DFT results

When an O atom (neighbours Zn at 2.04 Å (which has 4 O), In at 2.08 Å (4 O), In at 2.29 Å (6 O), In at 2.45 Å (5 O); 2.83 Å from the defect) at an O vacancy holding one H (charge +1; as H on metal; the missing O was bonded to 1 In and 2 Zn; nearest metals Zn at 2.0 Å, In at 2.1 Å, Zn at 2.3 Å, Ga at 2.8 Å and Ga at 3.0 Å) in amorphous InGaZnO4 is calculated with LAK ΔSCF on r²SCAN geometries (remark: not checked against measurements; a learned potential made the glass; without the cell's charged background, about 0.2 eV higher per unit of positive charge), the O 1s core-level binding energy shift relative to the O average in the defect-free film is -0.22 eV.